Computed values

Q: What does PET-OMat-S (machine-learned potential) give for MgInVCl6 in P312?
A: The energy of formation is -1.5 eV/atom.

Task: estimate the r²SCAN result for Y at the Ba position in Ba2ZnAl7 in P-4m2 (1-in-8 replacement).
Answer: substitution energy 0.1 eV

Task: estimate the HSE result for N substituting for O in CaCu6O8 in Fm-3m (1 in 32).
Answer: substitution energy 3.5 eV

Task: estimate the HSE result for the (110) face of TaW2Mo in F-43m (9.0 Å thin film).
Answer: work function 4.7 eV